{"formula": "BaZnPb", "sg": "P6_3/mmc, hexagonal", "case": "DFT-r2SCAN optimised crystal structure", "xc": "PBEsol + Boltzmann transport with a constant mean free path", "remark": "not checked against measurements", "orbital MR (B ⊥ I, Bλ = 100 T nm, three-axis average) [%]": 1.8, "orbital MR (B ⊥ I, Bλ = 1000 T nm, three-axis average) [%]": 79, "orbital magnetoresistance with field parallel to current (average of three axes, B times mean free path = 100 T nm) [%]": 0.18, "orbital magnetoresistance with field parallel to current (average of three axes, B times mean free path = 1000 T nm) [%]": 2.7}
{"formula": "NF2⁺ + NF2 + 2e⁻ channel in electron ionization of gaseous N2F4", "case": "parent molecule: tetrafluorohydrazine", "xc": "CCSD(T)//ωB97X-D3(BJ)", "thermochemical threshold Eth(0 K) [eV]": 12.42}
{"formula": "hydroxylated monoclinic ZrO2(-111), with 4.5 bridging OH per nm²", "case": "reaction O-H* + Ru(EtCp)2 → O-Ru(EtCp)* + EtCpH (Ru(EtCp)2 = bis(ethylcyclopentadienyl)ruthenium) at a full inhibitor layer of butanal (bound by butanal + H* → C4H9O*; 3.0 per nm²), less one molecule per cell,, 1.33 nm² cell", "xc": "HSE06-D3(BJ)//r2SCAN+rVV10", "remark": "not checked against measurements; the separated products may be too high", "reaction energy between isolated reactants and isolated products [eV]": 1.50}
{"formula": "4-atom iridium nucleus on the clean TaC(100) surface", "case": "most stable configuration found, no reaction with the surface", "xc": "GGA-PBEsol", "remark": "the same calculation in r2SCAN+rVV10 missed its lab check", "cluster binding energy per atom vs. separated adatoms on the surface (positive = bound) [eV]": 0.78, "energy cost of splitting off one atom as an isolated adatom [eV]": 0.90, "formation energy per metal atom (reference: bulk metal) [eV]": 1.13, "average binding energy per atom of the supported cluster, free-atom reference (positive = bound) [eV]": 7.24, "fragmentation energy into adsorbed clusters of 2 and 2 atoms [eV]": 0.90}
{"formula": "non-crystalline Si4O5N2", "case": "one Ne atom, at the migration bottleneck of one glass model, inside a ring with 7 Si, 3 N and 4 O members, centred 2.17 Å from the nearest atom before gas insertion, tightest contact 2.34 Å from guest Ne to host O", "xc": "r2SCAN+rVV10", "remark": "not checked against measurements; a learned potential made the glass; the top is approximate, as no saddle converged", "ETS − E_gas for permeation (TS: highest point of the easiest path through the glass, gas: free-gas reference state) [eV]": 0.74, "activation energy for diffusion, from the most stable site to the top of the easiest path through the glass [eV]": 0.90, "zero-point energy correction to the permeation barrier [eV]": 0.03}
{"formula": "a free-standing (010) film of 3 cation layers cut from monoclinic (P21/c) Hf0.5Zr0.5O2", "case": "Hf and Zr in alternate planes, bare", "xc": "one-shot HSE06 on r2SCAN+rVV10 orbitals and geometries", "remark": "not checked against measurements; it may have no barrier to the lower form; only metastable; the k-mesh can miss a band edge", "electron affinity χ referenced to the bulk CBM on the side with the higher vacuum level [eV]": 3.16, "electron affinity from the bulk CBM at the surface with the lower vacuum level [eV]": 2.79}
{"formula": "the gas-phase reaction SeF2 + NH3 → SeF(NH2) + HF", "xc": "transition-state theory on ωB97M(2)//PBE0-D3(BJ)", "remark": "not checked against measurements; the barrier from the reactants' complex may be much higher", "log10 of the rate per molecule in s⁻¹ at a co-reactant partial pressure of 100 Pa and 200 °C": -8.9, "log10 of the rate per molecule in s⁻¹ at a co-reactant partial pressure of 100 Pa and 300 °C": -6.9, "log10 of the rate per molecule in s⁻¹ at a co-reactant partial pressure of 100 Pa and 400 °C": -5.5}
{"formula": "polar orthorhombic (Pca21) ZrO2 with Yb on 12.5% of the cation sites and compensating vacancies on 3.12% of the O sites", "case": "stress-free, one quasi-random Zr28Yb4O62 cell, single domain, axis 1 the long one and 3 along the polarization as counted from fluorite", "xc": "r2SCAN+rVV10", "clamped-ion elastic stiffness C33 [GPa]": 421}